According to MACE-MPA-0 (machine-learned potential), a neutral copper-on-scandium antisite (Cu_Sc) in rhombohedral ScCu₂InO₄ (scandium copper indium oxide) (R3̄m, rhombohedral) (32-atom simulation cell, with respect to the elemental phases) has a formation energy of 7.92 eV. According to r2SCAN, a neutral Cu vacancy in Rh4CuZn3 (I4/mmm) (32-atom cell, from the pure elements) has a formation energy of 1.67 eV. According to MACE-MPA-0 (machine-learned potential), a neutral Fe vacancy (next to 9 Fe, 1 Mn and 2 Ni) in MnFe4Ni (P-1) (36-atom cell, from the pure elements) has a formation energy of 1.71 eV. According to r2SCAN, neutral interstitial calcium (Caᵢ) in hexagonal Ca-Y-Pd compound CaYPd₆ (P6̄m2, hexagonal) (24-atom simulation cell, with respect to the elemental phases) (remark: doubtful: the cell, or its vacuum, may be too small for this result) has a formation energy of 2.89 eV. At the r2SCAN level, a neutral nickel-on-rhodium antisite (Ni_Rh) (site 1 of 3) in orthorhombic Nb-Rh-Ni compound Nb₂Rh₃Ni₃ (Pmmm, orthorhombic) (32-atom simulation cell, with respect to the elemental phases) shows a formation energy of 0.54 eV. At the r²SCAN-L level, a neutral H interstitial in KAuI4 (P21/c) (24-atom cell, from the pure elements) (remark: doubtful: it includes the strain energy of another functional's geometry) shows a formation energy of 0.66 eV. According to PET-OMat-S (machine-learned potential), a neutral Se vacancy (site 4 of 5) in Cd8Se5Te3 (P3m1) (48-atom cell, from the pure elements) has a formation energy of 2.87 eV. At the GAM level, a neutral hafnium-site vacancy (V_Hf) in tetragonal Sr-Hf-Ir-Al compound SrHfIr₂Al (I4̄m2, tetragonal) (25-atom simulation cell, with respect to the elemental phases) (remark: doubtful: it includes the strain energy of another functional's geometry) shows a formation energy of 2.29 eV. According to rMS-RPBEl, a neutral barium-site vacancy (V_Ba) (site 1 of 2) in trigonal NaBa₃Ta₂O₉ (sodium barium tantalum oxide) (P3̄m1, trigonal) (30-atom simulation cell, with respect to the elemental phases) (remark: doubtful: it includes the strain energy of another functional's geometry) has a formation energy of 7.65 eV. At the r2SCAN level, a neutral gold-site vacancy (V_Au) in tetragonal La-Au-Ga compound LaAuGa₅ (P4/mmm, tetragonal) (28-atom simulation cell, with respect to the elemental phases) shows a formation energy of 1.41 eV. At the PBEsol level, a neutral yttrium-on-ruthenium antisite (Y_Ru) (site 2 of 2) in orthorhombic Y-Ru-Au compound Y₅Ru₂Au (Fmmm, orthorhombic) (32-atom simulation cell, with respect to the elemental phases) shows a formation energy of 2.46 eV. At the r²SCAN+rVV10+SOC level, a neutral arsenic-site vacancy (V_As) (next to 2 Nb, 3 P and 1 Ta) in monoclinic As₅Nb₂P₃Ta₂ (Cm, monoclinic) (36-atom simulation cell, with respect to the elemental phases) shows a formation energy of 3.15 eV. At the HSE06 level, a neutral cesium-site vacancy (V_Cs) (next to 4 F and 2 H) in tetragonal Cs₅F₄H (I4/m, tetragonal) (30-atom simulation cell, with respect to the elemental phases) (remark: doubtful: it includes the strain energy of another functional's geometry) shows a formation energy of 3.20 eV. At the r2SCAN level, a neutral arsenic-site vacancy (V_As) (site 3 of 4) in triclinic As₄Ga₃In₃P₂ (P1, triclinic) (24-atom simulation cell, with respect to the elemental phases) shows a formation energy of 2.40 eV. According to HSE06, a neutral Ni-on-Sb antisite (4-fold site) in Sr2Ni4SnSb3 (P-4m2) (30-atom cell, from the pure elements) (remark: doubtful: it includes the strain energy of another functional's geometry) has a formation energy of 1.86 eV. At the PET-OMat-S (machine-learned potential) level, a neutral silicon-site vacancy (V_Si) (site 1 of 2) in rhombohedral Ge₇Si₄Sn₃ (R3, rhombohedral) (28-atom simulation cell, with respect to the elemental phases) shows a formation energy of 2.17 eV.